DFT results

crystal  space group  theory  result
Dy₂(SO₃)₂(SO₄)·2H₂O  C2/c, monoclinic  r2SCAN  single-crystal elastic constant C44 27.3 GPa; single-crystal elastic constant C55 24.3 GPa; single-crystal elastic constant C66 35.7 GPa; single-crystal elastic constant C15 3.0 GPa; single-crystal elastic constant C25 0.0 GPa; single-crystal elastic constant C35 -28.7 GPa
Sr3La3Sn4  Amm2  r2SCAN  single-crystal elastic constant C11 75.0 GPa; single-crystal elastic constant C12 25.0 GPa; single-crystal elastic constant C13 20.4 GPa; single-crystal elastic constant C22 88.2 GPa; single-crystal elastic constant C23 20.9 GPa; single-crystal elastic constant C33 84.7 GPa
Ir3 La2 Rh1  R3̄m, rhombohedral  r2SCAN  single-crystal elastic constant C11 272 GPa; single-crystal elastic constant C12 143 GPa; single-crystal elastic constant C13 123 GPa; single-crystal elastic constant C33 266 GPa; single-crystal elastic constant C44 56.0 GPa; single-crystal elastic constant C14 13.9 GPa
Fe2 O3 Pr2 S2  I4/mmm, tetragonal  r2SCAN  single-crystal elastic constant C11 207 GPa; single-crystal elastic constant C12 87.2 GPa; single-crystal elastic constant C13 57.5 GPa; single-crystal elastic constant C33 107 GPa; single-crystal elastic constant C44 39.8 GPa; single-crystal elastic constant C66 70.7 GPa
SrFeOS  P21/m  r2SCAN  single-crystal elastic constant C44 23.1 GPa; single-crystal elastic constant C55 10.9 GPa; single-crystal elastic constant C66 71.7 GPa; single-crystal elastic constant C15 8.6 GPa; single-crystal elastic constant C25 5.7 GPa; single-crystal elastic constant C35 5.4 GPa
Ag2 Al1 Ca1 S4  I4̄2m, tetragonal  r2SCAN  single-crystal elastic constant C11 104 GPa; single-crystal elastic constant C12 57.9 GPa; single-crystal elastic constant C13 34.0 GPa; single-crystal elastic constant C33 83.6 GPa; single-crystal elastic constant C44 12.7 GPa; single-crystal elastic constant C66 17.8 GPa
YRuPO  P4/nmm  r2SCAN  single-crystal elastic constant C11 246 GPa; single-crystal elastic constant C12 120 GPa; single-crystal elastic constant C13 77.9 GPa; single-crystal elastic constant C33 139 GPa; single-crystal elastic constant C44 28.1 GPa; single-crystal elastic constant C66 132 GPa
Lu2 O11 Ti4  C2/c, monoclinic  r2SCAN  single-crystal elastic constant C46 -3.8 GPa
Bi6 La5 Y1  C2/m, monoclinic  r²SCAN+rVV10  single-crystal elastic constant C44 45.8 GPa; single-crystal elastic constant C55 45.6 GPa; single-crystal elastic constant C66 32.5 GPa; single-crystal elastic constant C15 -18.4 GPa; single-crystal elastic constant C25 18.3 GPa; single-crystal elastic constant C35 0.0 GPa
Ge1 Ho1 Pt1  Pnma, orthorhombic  r2SCAN  single-crystal elastic constant C11 197 GPa; single-crystal elastic constant C12 70.5 GPa; single-crystal elastic constant C13 82.6 GPa; single-crystal elastic constant C22 240 GPa; single-crystal elastic constant C23 139 GPa; single-crystal elastic constant C33 227 GPa
C₅H₆Br₂S₅  P1̄, triclinic  r²SCAN+rVV10  single-crystal elastic constant C44 8.4 GPa; single-crystal elastic constant C55 4.0 GPa; single-crystal elastic constant C66 2.8 GPa; single-crystal elastic constant C14 2.8 GPa; single-crystal elastic constant C15 2.4 GPa; single-crystal elastic constant C16 0.2 GPa
H9 P1 Si3  P2₁/c, monoclinic  r²SCAN+rVV10  single-crystal elastic constant C11 13.6 GPa; single-crystal elastic constant C12 3.2 GPa; single-crystal elastic constant C13 3.6 GPa; single-crystal elastic constant C22 12.0 GPa; single-crystal elastic constant C23 6.1 GPa; single-crystal elastic constant C33 10.2 GPa